Simulation summary

Within DFT (PBEsol), neutral interstitial Sb in Co$_2$Sb$_3$ (space group R$\bar{3}$c) (30-atom cell, Co-rich) is found to have an energy of formation of 3.0 eV. A neutral Se vacancy (site 6 of 7) in W3MoSSe7 (space group Pm) (24-atom cell, from the pure elements) was studied in rVV10, where its energy of formation equals 2.8 eV. Within PBEsol+D3, neutral interstitial Be in Zn$_5$BeS$_3$Se$_3$ (space group Cm) (36-atom cell, from the pure elements) (remark: doubtful: it includes the strain energy of another functional's geometry) is found to have an energy of formation of 2.7 eV. Within MACE-MPA-0 (machine-learned potential), the neutral O vacancy in Bi$_3$Ba$_6$O$_2$ (space group I4/mmm) (33-atom cell, from the pure elements) is found to have an energy of formation of 4.3 eV. A neutral Te-on-Se antisite defect (next to 2 Mo and 1 Nb) in a sheet of Mo$_2$NbSe$_4$Te$_2$ (27-atom cell, from the pure elements) was studied in r2SCAN meta-GGA, where its energy of formation equals 0.6 eV. The neutral Mo vacancy in Mo$_2$FeCsO$_8$ (space group P$\bar{3}$) (36-atom cell, from the pure elements) was studied in r2SCAN+rVV10 (remark: not the ground state; doubtful: it includes the strain energy of another functional's geometry), where its energy of formation equals 11.2 eV. A neutral Bi-on-Y antisite defect in BiY$_2$SbO$_8$ (space group Cmmm) (24-atom cell, from the pure elements) was studied in SevenNet-l3i5 (machine-learned potential), where its energy of formation equals 6.0 eV. The neutral Sc vacancy in Al$_3$MnSc$_3$Si$_2$ (space group P31m) (27-atom cell, from the pure elements) was studied in PET-OMat-S (machine-learned potential) (remark: not the ground state), where its energy of formation equals 3.3 eV. Neutral interstitial As in Al$_5$InPAs$_5$ (space group P3m1) (48-atom cell, from the pure elements) was studied in DFT (PBEsol), where its energy of formation equals 2.4 eV. A neutral Se-on-Co antisite defect in Co$_3$MnSe$_4$ (space group P$\bar{4}$3m) (32-atom cell, from the pure elements) was studied in MS-B86bl (remark: doubtful: it includes the strain energy of another functional's geometry), where its energy of formation equals 0.7 eV. Within HSE06 hybrid DFT, a neutral In-on-Ir antisite defect in In$_4$Ir$_2$Y$_5$ (space group Pbam) (44-atom cell, from the pure elements) (remark: doubtful: it includes the strain energy of another functional's geometry) is found to have an energy of formation of 1.2 eV. Within WC, the neutral Si vacancy (site 6 of 6) in SnGe$_3$Si$_6$ (space group Cm) (30-atom cell, from the pure elements) (remark: doubtful: it includes the strain energy of another functional's geometry) is found to have an energy of formation of 2.5 eV. The neutral N vacancy (site 8 of 8) in Al$_2$Ga$_3$In$_3$N$_8$ (space group Pm) (32-atom cell, from the pure elements) was studied in r2SCAN meta-GGA, where its energy of formation equals 3.3 eV. Within r2SCAN meta-GGA, the neutral Zn vacancy in a sheet of Zn$_2$CdSe$_3$ (36-atom cell, from the pure elements) is found to have an energy of formation of 2.7 eV. The neutral Ga vacancy (site 4 of 4) in Ga$_4$In$_3$As$_7$ (space group P1) (28-atom cell, from the pure elements) was studied in DFT (PBEsol), where its energy of formation equals 3.1 eV. The neutral Fe vacancy in Fe$_2$HfBa$_3$O$_9$ (space group P$\bar{3}$m1) (30-atom cell, from the pure elements) was studied in optPBE-vdW (remark: doubtful: it includes the strain energy of another functional's geometry), where its energy of formation equals 6.0 eV. The neutral Ir vacancy in Al$_6$Cu$_2$IrRu$_3$ (space group P4/mmm) (48-atom cell, from the pure elements) was studied in DFT (PBEsol), where its energy of formation equals 1.5 eV. Within TPSS, a neutral Te-on-Se antisite defect (site 1 of 3) in CdPb$_3$Se$_3$Te (space group R3m) (32-atom cell, from the pure elements) (remark: doubtful: it includes the strain energy of another functional's geometry) is found to have an energy of formation of 0.5 eV. A neutral In-on-Sb antisite defect (site 1 of 2) in GaIn$_4$As$_2$Sb$_3$ (space group I$\bar{4}$m2) (30-atom cell, from the pure elements) was studied in HSE06 hybrid DFT (remark: doubtful: it includes the strain energy of another functional's geometry), where its energy of formation equals 1.8 eV. Within r2SCAN+D3(BJ), a neutral S interstitial in Mo5S6Se4 (space group Cm) (30-atom cell, from the pure elements) is found to have an energy of formation of 3.4 eV. Within HSE06 hybrid DFT, the neutral Zr vacancy in Zr$_2$Hf$_6$N (space group Fm$\bar{3}$m) (36-atom cell, from the pure elements) (remark: doubtful: it includes the strain energy of another functional's geometry) is found to have an energy of formation of 2.6 eV. The neutral In vacancy (site 2 of 6) in AlIn$_6$Sb$_7$ (space group P1) (28-atom cell, from the pure elements) was studied in HSE06 hybrid DFT (remark: doubtful: it includes the strain energy of another functional's geometry), where its energy of formation equals 3.2 eV. Within r2SCAN+rVV10, a neutral Cr vacancy in Ti2CrRh (space group P4/mmm) (32-atom cell, from the pure elements) is found to have an energy of formation of 1.9 eV. The neutral Al vacancy in AlSbSe$_4$ (space group C2/m) (36-atom cell, from the pure elements) was studied in HSE06+D3(BJ) (remark: doubtful: it includes the strain energy of another functional's geometry), where its energy of formation equals 3.6 eV. Within r2SCAN meta-GGA, the neutral S vacancy (next to 1 Hf and 2 Sn) in a sheet of Sn$_2$HfS$_3$Se$_3$ (27-atom cell, from the pure elements) is found to have an energy of formation of 2.2 eV. The neutral Ge vacancy (site 6 of 6) in Ge$_6$SiC (space group P1) (32-atom cell, from the pure elements) was studied in DFT (PBEsol), where its energy of formation equals 0.9 eV. A neutral Cu-on-Ge antisite in Au8CuGe2 (space group C2/m) (33-atom cell, from the pure elements) was studied in r2SCAN meta-GGA (remark: doubtful), where its energy of formation equals -0.5 eV. The neutral O vacancy (next to 5 Li and 1 Ta) in trilithium tantalate (Li$_3$TaO$_4$) (space group C2/m) (48-atom cell, from the pure elements) was studied in mBEEF (remark: doubtful: it includes the strain energy of another functional's geometry), where its energy of formation equals 5.9 eV. Neutral Li at an interstitial site in W$_3$NbSe$_6$Te$_2$ (space group Pm) (24-atom cell, from the pure elements) was studied in SevenNet-0 (machine-learned potential) (remark: doubtful: it includes the strain energy of another functional's geometry), where its energy of formation equals -0.7 eV. The neutral As vacancy (site 1 of 2) in K$_2$As$_3$ (space group Fmmm) (30-atom cell, K-rich) was studied in HSE06 hybrid DFT (remark: doubtful: it includes the strain energy of another functional's geometry), where its energy of formation equals 0.1 eV. Within r2SCAN+SOC, the neutral Ti vacancy (site 3 of 4) in Ti$_6$NbZrSi$_8$ (space group P2/m) (32-atom cell, from the pure elements) is found to have an energy of formation of 1.7 eV. Within r2SCAN meta-GGA, the neutral Sb vacancy (4-fold site) in AgPd$_4$La$_2$Sb$_3$ (space group P$\bar{4}$m2) (30-atom cell, from the pure elements) is found to have an energy of formation of 2.9 eV.